With PBE+D3(BJ), we obtain for a free-standing 2D crystal of BiSbTe2Se (space group R3m, rhombohedral) (thickness of 2 layers) (remark: doubtful) an EA of 5.02 eV.
Calculations on a ScInAlN3(11-20) slab (space group P3m1, trigonal) (film 7.8 angstroms in thickness) with PBE yield an EA of 3.47 eV.
With HSE06@PBE, we obtain for the (001) surface of MgHf2O5 (space group Cmcm) (10.4 Å film) an EA of 1.50 eV.
With PBEsol, we obtain for the (010) surface of YScInN3 (space group Imm2) (4.7 Å film) an EA of 2.40 eV.
With PBE+D3(BJ), we obtain for a free-standing 2D crystal of Bi2Te3 (bismuth(III) telluride) (space group R-3m, rhombohedral) (thickness of 3 layers) an EA of 4.43 eV. When Bi2Te3 (R-3m) is measured, the electron affinity is 5.2 eV.
With PBEsol+D3(BJ), we obtain for a free-standing 2D crystal of BiSbSe3 (space group R3m, rhombohedral) (thickness of 3 layers) (remark: doubtful) an EA of 4.90 eV.
With PBEsol, we obtain for a zinc blende SiGe(110) slab (7.8 Å thick hydrogen-passivated film) an EA of 3.41 eV.
With r2SCAN, we obtain for a free-standing 2D crystal of MgFeClI3 (remark: doubtful) an EA of 4.98 eV.